DFT results

EAM (force field) run on L12 PdNi3 (Pm-3m) finished: compression modulus = 157 GPa
rev-vdW-DF2 run on WTiMo2Te8 (Cm, monoclinic), (100)-plane biaxial strain: +1.5%, cell clamped out of plane finished: electronic density of states near the Fermi level (within about 0.4 eV) = 0.429 states/eV per atom, average in-plane stress (σ_xx + σ_yy)/2 (tensile > 0) = 1.977 GPa
HSE06@PBE run on CdZn3Te4 (P3m1, trigonal) finished: calculated E_gap = 1.54 eV
r²SCAN run on Ge2InGa3S8 (C222, orthorhombic) finished: calculated E_gap = 0.00 eV
GGA-PBE run on CdSnO3 (R32), -1.5% biaxial strain in the (11-20) plane finished: electron effective mass m* = 0.15 m_e
GGA-PBEsol run on Mg3Mn4O7 (Immm, orthorhombic), -2.4% biaxial strain parallel to (100) finished: lattice parameter a = 3.104 angstrom, lattice parameter b = 4.158 angstrom, c-axis lattice parameter = 20.97 angstrom, mass per unit volume = 4.965 g cm⁻³, average nearest-neighbor distance = 2.080 angstrom, minimum first-shell distance around Mg = 2.079 angstrom
GGA-PBE run on SnWO5 (Pm), at 20 GPa finished: lattice parameter a = 3.634 angstrom, lattice parameter b = 3.679 angstrom, c-axis lattice parameter = 6.278 angstrom, mass per unit volume = 7.572 g cm⁻³, average nearest-neighbor distance = 1.874 angstrom, maximum first-shell bond length around oxygen = 2.096 angstrom
HSEsol run on CsNa2CuSe2 (P4mm, tetragonal) finished: calculated E_g^dir = 1.366 eV
GGA-PBEsol run on RuCoSi4 (R-3m, rhombohedral), at p = 10 GPa finished: (V − V_0)/V_0 = -4.694 %
PBE+U run on HfTiO4 (P4/mmm, tetragonal) finished: calculated E_gap = 1.90 eV [observed: HfTiO4 (orthorhombic, Pbcn): optical gap 3.42 eV (film, annealed, indirect allowed transition, XPS Hf:Ti 0.38:0.62, optical absorption)]
MACE-MPA-0 (machine-learned potential) run on IrNi3 (Pmm2) (remark: without LO-TO splitting) finished: highest Γ-point phonon frequency = 248 cm-1
GGA-PBEsol run on Ti2Si3C5 (R3m, rhombohedral) finished: calculated E_g^dir = 1.036 eV
SevenNet-0 (machine-learned potential) run on HfGeO4 (P-4m2, tetragonal) finished: lowest zone-centre optic mode frequency (negative when imaginary) = -127.9 cm-1
PET-OMat-S (machine-learned potential) run on GeSiCSn (Pm, monoclinic) finished: mean atomic volume = 18.9 Å³/atom
GGA-PBE run on MgZnCl4 (Cmmm, orthorhombic) (remark: doubtful) finished: lowest zone-centre optic mode frequency (negative when imaginary) = 26.16 cm-1
LDA run on Bi2RuFeO6 (C2/m, monoclinic), at p = 3 GPa finished: electronic density of states near the Fermi level (within about 0.2 eV) = 0.731 states/eV per atom, DOS spin polarization near E_F = -33.92 %, largest local spin magnetic moment μ_spin = 3.086 μ_B